Calculated properties

H2O + SiBr(SiH3)3 → HBr + Si(OH)(SiH3)3 (in water), 1 mol dm⁻³ in pure water, undissociated forms, no explicit solvent
functional: DLPNO-CCSD(T)/CBS//B3LYP-D4 plus ωB97M-V/SMD solvation
remark: checked against only a few measurements
free energy of reaction ΔGr (T = 25 °C): 30.1 kJ mol⁻¹

ZnO, interstitial C atom, in the lowest-energy configuration along its migration path
functional: HSE06 hybrid DFT
remark: a rival form or path lies close; not checked against measurements
relaxation volume in charge state +4 with the Fermi level at the valence band maximum: 39.3 Å³
defect relaxation volume in charge state +4 at EF = E_CBM: 49.7 Å³

the aqueous cleavage of the Si-O bond of Si(OSi(OH)3)2F-OSi(OH)3 (a cluster model of SiO2) by water (helped by H3PO4), 3 further explicit waters, etchant at 1 mol/L, associative path
functional: ωB97M-V/SMD//B3LYP-D4
remark: this method missed its lab check
reactant complex (RC) electronic energy relative to infinitely separated reactants: -70.4 kJ mol⁻¹
electronic energy change from the separated reactants to the first transition state (forming the Si-O bond): -20.2 kJ mol⁻¹
Eel(INT1, adduct) − Eel(separated reactants): -22.0 kJ mol⁻¹
electronic energy of the hydrogen-transfer transition state (TS2) referenced to the infinitely separated reactants: -18.7 kJ mol⁻¹
ΔEel(separated reactants → adduct IM2): -21.0 kJ mol⁻¹
third-step (H transfer) transition-state electronic energy relative to the reactants at infinite separation: -12.4 kJ mol⁻¹

bare (110) face of molybdenum, reaction Mo(CO)6 → Mo(CO)5* + CO* at a full inhibitor layer of isopropanol (bound by iPrOH → C3H7O* + ½ H2; 3.9 per nm²), less one molecule per cell,, surface cell area 1.54 nm²
functional: optB88-vdW//r²SCAN+rVV10
remark: not checked against measurements; the inhibitors move aside, over an unknown barrier
adsorbed-product state energy with respect to the isolated reactants: -4.17 eV

In3Sr (#194), r2SCAN-relaxed structure
functional: r²SCAN with spin–orbit coupling
vF (Fermi-surface average): 7.21 ×10⁵ m/s

gas-phase reaction YCp3 + H2O → YCp2(OH) + CpH
functional: transition-state theory on CCSD(T)//PBE0-D3(BJ)
remark: not checked against measurements; the saddle lies below the separated products; the barrier from the reactants' complex may be much higher
log10 of the pseudo-first-order rate coefficient (s⁻¹) at 200 °C under 100 Pa of the co-reactant: 0.9
log10 of the pseudo-first-order rate coefficient (s⁻¹) at 300 °C under 100 Pa of the co-reactant: 1.3
log10 of the pseudo-first-order rate coefficient (s⁻¹) at 400 °C under 100 Pa of the co-reactant: 1.6

HF + SiF(NH2)3 → NH3 + SiF2(NH2)2 (in water), 1 mol dm⁻³ in pure water, undissociated forms, no explicit solvent
functional: PBE0-D3(BJ)/SMD//B3LYP-D4
remark: checked against only a few measurements; the continuum hydrates HF too weakly
free energy of reaction ΔGr (T = 25 °C): -81.5 kJ mol⁻¹

the reaction SiH2OH* → SiHOH* + H* on Ru(10-11)
functional: rev-vdW-DF2
remark: the barrier may be far too high, as the path may not begin at the reactant's lowest pose
stretched Si-H bond length in the TS geometry (bond breaking): 1.98 angstrom
abs(ν_imag) at the TS, rigid slab: 369 cm⁻¹
q_Bader(ads) at the TS: 0.14 e
ZPE difference between transition state and initial state: 0.01 eV